Calculated properties

## otherwise Cl-passivated Si(001)-2×1 surface, reaction Si4H10(g) → Si2H5* + Si2H5* (dissociative adsorption) at the two atoms of one dimer (bare Si and bare Si), surface cell area 2.36 nm²
transition-state theory on rev-vdW-DF2//r2SCAN+rVV10 results
remark: r2SCAN+rVV10 missed its lab check on barriers; a lower path may exist
log10[k(800 °C)/s⁻¹], starting from the adsorbed state: 9.6
log10[k(1000 °C)/s⁻¹], starting from the adsorbed state: 10.0

## α-cristobalite SiO2(101) with 4.9 F per nm², etch step (*O)SiF3 + *Si-F → *O-*Si + SiF4(g) (SiF4 leaving, with a neighbour's F; once the site has reacted with 2 HF), 1.63 nm² cell
transition-state theory on ωB97M-V//r2SCAN+rVV10 results
remark: r2SCAN+rVV10 missed its lab check on barriers; a lower path may exist
log10 of the first-order rate constant k (s⁻¹) for crossing the barrier at 25 °C: -38.6
log10 of the first-order rate constant k (s⁻¹) for crossing the barrier at 250 °C: -16.9
log10 of the first-order rate constant k (s⁻¹) for crossing the barrier at 600 °C: -5.4